DFT results

At the r2SCAN+U level, MgCrSi2O6 in C2/c shows a Pugh's ratio B/G of 1.84, a speed of sound (longitudinal) of 7.38 km/s, a sound velocity v_T (shear mode) of 4.15 km/s, a Debye-averaged speed of sound of 4.61 km/s, a θ_D of 620 K and a κ_L,min of 1.8 W m⁻¹ K⁻¹.
At the r2SCAN+U shifted to the HSE06 gap level, Sr2YNi2AlO7 in Ima2 shows a refractive index n along [100] at λ = 589 nm of 1.92, an index of refraction for b-polarized light (589 nm) of 1.98 and a refractive index n in the crystallographic c direction at λ = 589 nm of 1.96.
According to r2SCAN meta-GGA, ZrPd2Pt in Cmcm has a Re ε_r at 633 nm wavelength of 22 and an imaginary part of the dielectric function at 633 nm of 27.
At the r2SCAN meta-GGA level, CrRh4Zn3 in P4/mmm shows a K_0 of 200 GPa.